Computed values

[HISS] alpha-Al2O3 in R-3c, interstitial Pt, net spin 1 μB at charge +1 and 0 μB at charge 0 (remark: other motions may carry the capture; one vibration describes it poorly; such barriers missed their lab check, and real ones can be far lower): Marcus barrier for electron capture in charge state +1 = 0.80 eV
[r2SCAN+rVV10] a single P adatom on bare InAs(110) (remark: the adatom is metastable, as it's lower once it enters or rearranges the surface): minimum adatom–As distance in the ground-state adsorption geometry = 2.30 Å, vertical adatom height in the most favourable adsorption site, referenced to the clean surface's outermost atom = 0.88 Å, net atomic charge from Bader analysis at the most stable site = -0.46 e, adatom local spin magnetic moment, magnitude, by Hirshfeld analysis at the energetically most favorable site = 0.52 Bohr magnetons
[HISS] silicon dangling bond with two Si neighbors and one O neighbor, near the interface between Si(001) and Al2O3, 0.6 Å into the Si from interface 2, the lower (001) face of Si against Al2O3, total charge 0, reaction: Si• + HF → Si-F + H (remark: one path at one site in one model; the released atom ends up bonded, not free; an end point may not be fully relaxed; the path dips below its start; not checked against measurements): relative energy of the initial state (zero: separated neutral dangling bond and HF gas molecule) = -0.09 eV
[RPBE//rev-vdW-DF2] reaction MoHCp(CO)3* → MoCp(CO)3* + H* on Mo(110) precovered with 1.7 (Cp) per nm², lateral cell area: 1.75 nm²: transition-state level on the energy profile, with the gas-phase reactant as zero = -2.77 eV
[r2SCAN] diffusion of the pair of substitutional B and a vacancy on Si sites along the (110) twin boundary in MnP-type NiSi (remark: not checked against measurements; a path might leave an antisite behind): migration energy barrier in the [001] direction = 1.35 eV, migration energy barrier in the [1-10] direction = 1.35 eV, lowest-direction migration energy relative to bulk = 0.48 eV, migration barrier in the easiest direction minus the bulk's, plus the segregation energy = -0.53 eV
[HSE06] beta-Si3N4, carbon substituting for nitrogen paired with carbon substituting for nitrogen (CN–CN), most stable configuration of each charge state (remark: not checked against measurements): relaxation volume in charge state 0 = 4.1 Å³, strain derivative of the formation energy in charge state 0 under tensile biaxial strain in the (001) plane = -307 meV/%, slope of defect formation energy vs. axial tensile strain, uniaxial stress in the [100] direction, q = 0 = -88 meV/%
[r2SCAN ΔSCF] 4H-SiC in P63mc, Ga on Si's site next to P on Si's site, 4H polytype, charge 0, on the Si site with 4 C at 1.89 to 1.90 Å and the Si site with 4 C at 1.88 to 1.89 Å, atom: Ga with 4 C at 1.99 to 2.03 Å, part of the defect (remark: such values missed their lab check, which had only other elements): Ga 2p core-level shift with respect to Ga_Si in the -1 charge state = 0.47 eV, initial-state contribution to the Ga 2p core-level shift relative to substitutional Ga on the Si site in charge state -1 = 0.47 eV, final-state screening term in ΔE_B(Ga 2p) relative to Ga_Si(q = -1) = 0.00 eV
[one-shot HSE06 on r2SCAN+rVV10 orbitals and geometries] freestanding (010)-oriented ZrO2 thin film 6 cation layers thick, cut from the ferroelectric orthorhombic Pca2_1 phase, top and bottom surfaces each losing 1 O per 27 Å² cell and gaining 2 Cl per O lost, polar direction c (remark: not checked against measurements; the bare film is only metastable): oxygen-to-chlorine substitution energy of the bare film per O replaced by 2 Cl (reactant HCl, byproduct H2O, negative if favorable) = -1.375 eV, IP − IP_bare (each from the bulk valence band edge and averaged over both faces) = 1.26 eV
[HSE06 ΔSCF on r2SCAN geometries] amorphous In-Ga-Zn oxide (In:Ga:Zn = 1:1:4), Zn atom (neighbours O at 1.87, 1.88 and 1.96 Å; nearest metal Zn at 2.86 Å; 2.35 Å from the defect) at an O vacancy (charge +2; the missing O was bonded to 1 Ga and 2 Zn; nearest metals Zn at 2.1 Å, Zn at 2.3 Å, Ga at 2.9 Å, Zn at 3.1 Å and Zn at 3.2 Å) (remark: not checked against measurements; a learned potential made the glass; without the cell's charged background, about 0.2 eV higher per unit of positive charge): Zn 2p BE shift vs. mean Zn BE of the defect-free film = 0.75 eV
[RPBE//r2SCAN+rVV10] β-Mo2N (001), clean surface, etch step Cl2(g) → 2 Cl (each on 2 Mo) (Cl2 breaking its Cl-Cl bond), A = 1.44 nm² per surface cell (remark: not checked against measurements; its electronic state is in doubt; r2SCAN+rVV10's magnetism here may be an artefact; the surface is metastable, as it has a lower form): energy of reaction, separated reactants to product = -4.49 eV
[BEEF-vdW on rescaled rev-vdW-DF2 geometries] Nb in place of one Ti atom 4.6 Å below the Si/Ti-terminated C54-TiSi2(131) surface, axes a < b < c (remark: the same calculation in rev-vdW-DF2 missed its lab check on pure metals): Nb_Ti defect formation energy with chemical potentials from solid Nb and solid Ti = -0.03 eV
[r2SCAN] V_O with added F near the a-HfO2/a-SiO2 interface, within non-crystalline HfO2, 5.5 Å from interface no. 1 (remark: one site in one model; not checked against measurements): E_B, positive when bound, relative to interstitial F 4.7 Å deep in amorphous HfO2, E_F = E_CBM of amorphous HfO2 = -0.13 eV
[r2SCAN] diamond cubic Si, substitutional nickel (NiSi): number of unpaired spins in charge state +1 = 1, m_loc(Ni), q = +1, PAW-sphere projection = 0.31 Bohr magnetons
[one-shot HSE06 on r2SCAN+rVV10 orbitals and geometries] freestanding (001)-oriented ZrO2 thin film 6 cation layers thick, cut from the ferroelectric orthorhombic Pca2_1 phase, c polar, 53 Å² 1×2 cell, 2 × (OH⁻ on the P+ surface, H⁺ on the P− surface), 2 In replacing Zr in the outermost cation layer at P+, 1 oxygen vacancy per cell (remark: not checked against measurements; includes a lasting rearrangement of the host; sensitive to the arrangement of H; the k-mesh can miss a band edge): ionisation energy of the positively polarised face = 8.14 eV, ionization energy (IE) at the face with negative polarization charge = 6.51 eV, electron affinity E_vac − E_C on the side with positive bound polarization charge = 3.68 eV, E_vac − E_CBM at the negative polar face = 2.05 eV, calculated energy gap (counting any surface states) = 4.46 eV
[r2SCAN] polar orthorhombic Hf0.5Zr0.5O2 (space group Pca2_1) with 6.25% of the cations replaced by Mg and 12.5% by Nb, σ = 0, Hf13Zr13Nb4Mg2O64 SQS (one configuration), monodomain, direction 1 = longest axis, direction 3 = +P defined from the fluorite structure (remark: not checked against measurements): stiffness matrix element C11 = 311 GPa, stiffness matrix element C22 = 377 GPa, stiffness matrix element C33 = 376 GPa, stiffness matrix element C23 = 120 GPa, stiffness matrix element C13 = 82 GPa, stiffness matrix element C12 = 116 GPa
[HSE06 (relaxed in HSE06)] V_O defect in amorphous In-Sn-Zn oxide, In/Sn/Zn = 1/1/1 (remark: a learned potential made the glass; not checked against measurements; the RPA puts such levels lower in energy; leaves out sites that trap nothing; some of its traps are shallow in r2SCAN, and may ionise in a larger cell): standard deviation of the (+2/0) charge transition level over sites = 0.42 eV, σ of ε(+2/0) over sites, after any downhill hop at each charge = 0.34 eV, standard deviation across sites of the ε(+2/0) level, with the +2 and 0 states at the same site = 0.33 eV